Simulation summary

1. a-InGaZnO₄ at a low density of 5.53 g/cm³, O atom (bonded to 1 In, 2 Ga and 1 Zn; 3.05 Å from the defect) at interstitial H (charge -1; as H on metal; nearest metals Zn at 1.6 Å, Zn at 2.0 Å, Zn at 2.6 Å, Ga at 3.1 Å and Ga at 3.2 Å): r²SCAN (remark: not checked against measurements; a learned potential made the glass; usually not the lowest form at this charge; without the cell's charged background, about 0.2 eV higher per unit of positive charge; with the core hole its sign may differ) initial-state contribution to the O 1s binding energy shift from the average over O atoms in the defect-free film 0.07 eV, initial-state contribution to the O 1s binding energy shift, referenced to the same atom with no defect present -0.11 eV